Computed values

* Mn₆AuGaC₂ (space group P4/mmm), (100) plane strained biaxially by +1%: WC total magnetic moment per atom 1.4 Bohr magnetons per atom